Computed values

VTi3Si4 in #47, -2.4% [100] uniaxial strain by PBEsol → distance from silicon to the furthest atom in its first coordination sphere 2.865 angstrom, ⟨ε⊥⟩ 0.877 %
TaNb2HfSi4 in #25 by SCAN (remark: doubtful: it includes the strain energy of another functional's geometry) → formation energy from the elements -0.32 eV/atom
InScP2 in #123 by rVV10 → mean atomic volume 20.7 Å³/atom
Na4SiGeO6 in #8, pressure: 6 GPa by PBEsol+D3(BJ)-ATM → calculated band gap 3.76 eV
NbTiB4 in #191 by LAK → mean atomic volume 9.1 Å³/atom
ZrSiO4 in #3 by r2SCAN → calculated band gap 5.18 eV [measured: ZrSiO4 (amorphous): band gap 6.0 eV]
HfS2, isolated sheet by PW91 → hole eff. mass (directional harmonic avg.) 0.258 mₑ
Ba2CoSi2O7 in P-421m, spins ferromagnetic by r²SCAN0 → highest spin magnetic moment among all atomic sites 2.744 μB